BaSr2RhPd2B3N3 in P-4m2; DFT-r2SCAN; heat of formation -0.95 eV atom⁻¹